First-principles data

compound  space group  system  theory  computed largest energy gap near the Fermi level [eV]  computed gap between the highest occupied and lowest unoccupied levels [eV]
Sn3Ge4Se2Te5  No. 8  substitutional Al impurity at the Sn site (site 2 of 3), 1 in 9  HSE06 hybrid DFT  0.311  0.000
Sr2CrN3  No. 2  -  DD-RSH-CAM+SOC  2.764  2.764